Compound  Case  Method  Remark  Result
NiAl-on-NiAl(100) thermal ALD (Al termination, Ni(iPr-dad)2 precursor, then Al(CH₃)₃ reactant)  doses: 10 Pa for 2 s then 100 Pa for 10 s, with 5 s purges, iPr-dad: 1,4-diisopropyl-1,4-diazabutadiene  a mean-field microkinetic model on r2SCAN+rVV10//rev-vdW-DF2 (worse than guessing on published processes)  this model missed its lab check; the model has no sink for the precursor's carbon, so any that stays limits growth; no growth of NiAl, with solid C favoured; that may be false, as this functional puts deposition too far uphill  net number of Al atoms deposited per unit area per cycle at 100 °C 0.00 atoms/nm²; net number of Ni atoms deposited per unit area per cycle at 100 °C 0.00 atoms/nm²
thermal ALD of CuAl on Al/Cu-terminated η2-CuAl(001) (axes b < c < a) from Cu(dmap)2, then AlCl3, then H2  doses: 10 Pa for 2 s then 100 Pa for 10 s then 100 Pa for 10 s, with 5 s purges, dmap: 1-dimethylamino-2-propoxide  a mean-field microkinetic model on rev-vdW-DF2 (worse than guessing on published processes)  this model missed its lab check; growth from the precursor alone may be false; the precursor already loosens a ligand as it lands; the model has no sink for the precursor's carbon, so any that stays limits growth; saturation is unsure, as dense layers rebuild the surface; unlimited, CVD-like growth from an endless supply of gas, off the film's composition, with solid C favoured  net number of Al atoms deposited per unit area per cycle at 300 °C 0.00 atoms/nm²; net number of Cu atoms deposited per unit area per cycle at 300 °C 31 atoms/nm²; net number of Al atoms deposited per unit area per cycle at 400 °C 0.00 atoms/nm²; net number of Cu atoms deposited per unit area per cycle at 400 °C 870 atoms/nm²
thermal ALD of CuAl2 on Al/Cu-terminated θ-CuAl2(101) from Cu(P(CH3)3)(acac), then Al(N(CH3)2)3, then H2  doses: 10 Pa for 2 s then 100 Pa for 10 s then 100 Pa for 10 s, with 5 s purges, acac: acetylacetonate  a mean-field microkinetic model on RPBE//rev-vdW-DF2 (worse than guessing on published processes)  this model missed its lab check; growth from the precursor alone may be false; the precursor already loosens a ligand as it lands; the model has no sink for the precursor's carbon, so any that stays limits growth; saturation is unsure, as dense layers rebuild the surface; no growth of CuAl2, with solid Al2O3 favoured; that may be false, as this functional puts deposition too far uphill; the co-reactant alone keeps depositing its own metal  net number of Al atoms deposited per unit area per cycle at 400 °C 0.00 atoms/nm²; net number of Cu atoms deposited per unit area per cycle at 400 °C 0.00 atoms/nm²
thermal ALD of ZrAl3 on Al-terminated D023-ZrAl3(110) from ZrBr4, then Al(CH3)3  doses: 10 Pa for 2 s then 100 Pa for 10 s, with 5 s purges  a mean-field microkinetic model on r2SCAN+rVV10//rev-vdW-DF2 (worse than guessing on published processes)  this model missed its lab check; saturation is unsure, as dense layers rebuild the surface; the cycles deposit an excess of the co-reactant's metal, with solid C favoured; the co-reactant alone keeps depositing its own metal; not yet steady  net number of Al atoms deposited per unit area per cycle at 400 °C 44 atoms/nm²; net number of Zr atoms deposited per unit area per cycle at 400 °C 0.00 atoms/nm²